Calculated properties

At the DFT-r2SCAN level, a (101)-oriented surface of Dy<sub>2</sub>Au<sub>3</sub>Ga<sub>5</sub> in Ibam, #72 shows a work function Φ of 4.1 eV. At the DFT-r2SCAN level, a (110)-oriented surface of SrPd<sub>4</sub>Si<sub>4</sub> in I4/m, #87 shows a work function Φ of 2.6 eV. According to DFT-r2SCAN, the (121) surface of Zr2W3Si4 in Pnma has a work function Φ of 4.5 eV. According to DFT-r2SCAN, the (110) surface of Ni2Ir in Immm has a work function Φ of 5.2 eV. At the DFT-r2SCAN level, a (100)-oriented surface of NiOs in P4/mmm, #123 (without spin polarization) shows a work function Φ of 4.9 eV. According to DFT-r2SCAN, a (102)-oriented surface of CaMg<sub>3</sub>Cu in Pnma, #62 has a work function Φ of 3.2 eV. At the r2SCAN+rVV10 level, a (331)-oriented surface of cubic scandium dodecaboride shows a work function Φ of 4.3 eV. At the r2SCAN+rVV10 level, the (100) surface of Zr4GeTe5 in C2/m shows a work function Φ of 5.0 eV. At the DFT-r2SCAN level, a (20-1)-oriented surface of CuRhTe<sub>4</sub> in P2<sub>1</sub>/c, #14 shows a work function Φ of 5.0 eV. At the DFT-r2SCAN level, a (10-10)-oriented surface of Sc<sub>3</sub>V<sub>2</sub>Si<sub>3</sub> in P6<sub>3</sub>/mcm, #193 shows a work function Φ of 3.3 eV. At the DFT-r2SCAN level, a (110)-oriented surface of DyTl in Pm-3m, #221 shows a work function Φ of 3.7 eV. At the DFT (LDA) level, the (11-24) surface of BaPdZn in P63/mmc shows a work function Φ of 3.0 eV. At the DFT-r2SCAN level, a (103)-oriented surface of Rh<sub>2</sub>ZnGa in P4/mmm, #123 shows a work function Φ of 4.5 eV. At the r2SCAN+rVV10 level, a (211)-oriented surface of Nb<sub>6</sub>FeRh in Pm-3, #200 shows a work function Φ of 4.0 eV. At the DFT-r2SCAN level, a (111)-oriented surface of cubic nickel diphosphide in Pa-3, #205 (without spin polarization) shows a work function Φ of 5.1 eV. At the DFT-r2SCAN level, a (110)-oriented surface of inverse perovskite Sc<sub>3</sub>InN shows a work function Φ of 2.8 eV. According to r2SCAN+rVV10, the (10-2) surface of Sc5O7 in C2/m has a work function Φ of 2.7 eV. At the r2SCAN+rVV10 level, the (210) surface of TaNiSi in Pnma (no spin) shows a work function Φ of 4.7 eV. According to DFT-r2SCAN, a (211)-oriented surface of CsCl-type rhodium aluminide has a work function Φ of 4.6 eV. At the DFT-r2SCAN level, the (101) surface of Nb5Si4 in P41212 shows a work function Φ of 4.7 eV. According to r2SCAN+rVV10, a (112)-oriented surface of CsAu<sub>2</sub>Bi<sub>2</sub> in C2/m, #12 has a work function Φ of 3.6 eV. According to DFT-r2SCAN, a (110)-oriented surface of Ti<sub>2</sub>WGa in Fm-3m, #225 has a work function Φ of 4.5 eV. At the r2SCAN+rVV10 level, the (101) surface of Cu2MoBr6 in C2/m shows a work function Φ of 5.9 eV. According to DFT-r2SCAN, a (110)-oriented surface of Cu<sub>7</sub>Ag in Pmmm, #47 has a work function Φ of 4.7 eV. According to r2SCAN+rVV10, the (010) surface of Ba3MgTl in Pmc21 has a work function Φ of 2.5 eV. According to DFT-r2SCAN, the (22-1) surface of Sc5O2 in C2/c has a work function Φ of 3.3 eV. At the DFT-PBEsol level, the (001) surface of CaNbO3 in Pnma shows a work function Φ of 3.1 eV. According to DFT-r2SCAN, a (301)-oriented surface of NbW<sub>8</sub> in I4/mmm, #139 has a work function Φ of 4.8 eV. According to r2SCAN+rVV10, a (001)-oriented surface of La<sub>3</sub>Pd<sub>4</sub>Al<sub>7</sub> in C2/m, #12 has a work function Φ of 3.8 eV. According to DFT-r2SCAN, the (111) surface of La2Zn3Ga5 in P-4m2 has a work function Φ of 3.9 eV. According to r2SCAN+rVV10, the (11-1) surface of SnTe5 in P2/m has a work function Φ of 4.9 eV. At the r2SCAN+rVV10 level, a (001)-oriented surface of Sc<sub>6</sub>In<sub>3</sub>O<sub>2</sub> in I4/mmm, #139 shows a work function Φ of 3.8 eV.